Simulation summary

We ran ωB97M-V//r²SCAN+rVV10 on the reaction O-[C3H9Si]* + HfCp2Cl2 → O-Hf(C5H5)2Cl* + [C3H9Si]Cl (HfCp2Cl2 = dichlorobis(cyclopentadienyl)hafnium) at a full inhibitor layer of (dimethylamino)trimethylsilane (bound by SiMe3(NMe2) + H* → SiC3H9* + C2H7N; 2.8 per nm²), less one molecule per cell, on amorphous SiO2 with 4.1 OH/nm² (1.45 nm² periodic slab model) (remark: not checked against measurements; a higher saddle may lie on the way; one patch of a glass that a learned potential made; the slab has a lower form) and found that its transition-state energy (relative to the separated reactants) is 2.08 eV and its activation barrier (from the adsorbed state) is 3.07 eV.
We ran rev-vdW-DF2//r²SCAN+rVV10 on the reaction RuO4 → RuO3* + O* at a full inhibitor layer of ethanol (bound by EtOH → C2H5O* + ½ H2; 5.7 per nm²), less one molecule per cell, on bare Ru(0001) slab (1.57 nm² periodic slab model) (remark: not checked against measurements; an unconfirmed saddle; other bonds change too; the inhibitors move aside, over an unknown barrier) and found that its transition-state energy (relative to the separated reactants) is -4.41 eV and its shift of the transition-state energy by the inhibitor (inhibited less uninhibited surface, each at its best site) is 0.13 eV.
When the reaction [C4H9O3P]H* + MoCl5 → [C4H9O3P]MoCl4* + HCl at a full inhibitor layer of butylphosphonic acid (bound by BuPO3H2 + H* → PC4H10O3* + H2; 5.1 per nm²), less one molecule per cell, on Si(100)-(2×1) with two H per dimer, one on each dimer atom (1.18 nm² periodic slab model) is calculated with HSE06-D3(BJ)//r²SCAN+rVV10 (remark: not checked against measurements; from a constrained structure, not a true saddle; its electronic state is in doubt; the true top may be higher), the transition-state energy (relative to the separated reactants) is 0.27 eV and the activation barrier (from the adsorbed state) is 0.93 eV.
We ran HSE06-D3(BJ)//r²SCAN+rVV10 on the reaction O-H* + Ru(EtCp)2 → O-Ru(EtCp)* + EtCpH (Ru(EtCp)2 = bis(ethylcyclopentadienyl)ruthenium) at a full inhibitor layer of bis(dimethylamino)dimethylsilane (bound by SiMe2(NMe2)2 + H* → SiC4H12N* + C2H7N; 2.0 per nm²), less one molecule per cell, on β-Si3N4(0001) with mixed OH/NH termination (6.0 and 6.0 groups per nm², respectively) (1.50 nm² periodic slab model) (remark: not checked against measurements; from a constrained structure, not a true saddle; the slab has a lower form) and found that its transition-state energy (relative to the separated reactants) is 0.29 eV, its activation barrier (from the adsorbed state) is 1.50 eV and its shift of the transition-state energy by the inhibitor (inhibited less uninhibited surface, each at its best site) is -0.69 eV.
We ran r²SCAN+rVV10 on the reaction Ru(chd)(CO)3 → Ru(chd)(CO)2* + CO* (with further changes of bonds; Ru(chd)(CO)3 = tricarbonyl(1,3-cyclohexadiene)ruthenium) on clean (001) surface of C54-TiSi2 (1.57 nm² periodic slab model) (remark: this method missed its lab check on barriers; other bonds change too; the slab has a lower form) and found that its transition-state energy (relative to the separated reactants) is -2.48 eV.
When the reaction [C2H6N]* + Hf(OiPr)4 → OiPr* + [C2H6N]Hf(OiPr)3 (Hf(OiPr)4 = tetraisopropoxohafnium) at a full inhibitor layer of bis(dimethylamino)dimethylsilane (bound by SiMe2(NMe2)2 → SiC4H12N* + C2H6N*; 1.3 per nm²) on bare W(110) slab (1.48 nm² periodic slab model) is calculated with r²SCAN+rVV10 (remark: not checked against measurements; from a constrained structure, not a true saddle), the transition-state energy (relative to the separated reactants) is 0.98 eV and the activation barrier (from the adsorbed state) is 1.95 eV.
We ran optB88-vdW//r²SCAN+rVV10 on the reaction [C6H6N]* + Hf(NMe2)4 → NMe2* + [C6H6N]Hf(NMe2)3 (Hf(NMe2)4 = tetrakis(dimethylamido)hafnium) at a full inhibitor layer of aniline (bound by aniline → C6H6N* + ½ H2; 4.3 per nm²), less one molecule per cell, on pristine (110) surface of NiAl (0.92 nm² periodic slab model) (remark: not checked against measurements; from a constrained structure, not a true saddle) and found that its transition-state energy (relative to the separated reactants) is 0.72 eV.
We ran rev-vdW-DF2//r²SCAN+rVV10 on the reaction HfCpCl3 → Hf(C5H5)Cl2* + Cl* (HfCpCl3 = trichloro(cyclopentadienyl)hafnium) on hydroxylated monoclinic ZrO2 (-111) surface with a bridging OH density of 4.5 nm⁻² (1.33 nm² periodic slab model) (remark: r2SCAN+rVV10 missed its lab check on barriers) and found that its transition-state energy (relative to the separated reactants) is -1.71 eV.